Calculated properties

- Al1 Ti1 (space group P4/mmm), L1_0 phase strained along the normal of (001) with the in-plane dimensions held fixed: GGA-PBEsol (remark: not checked against measurements; in r2SCAN an instability sets in before the peak) theoretical strength σth without Poisson contraction (uniaxial strain, first Cauchy stress peak) 28.1 GPa, engineering strain at the peak of the tensile stress–strain curve 36 %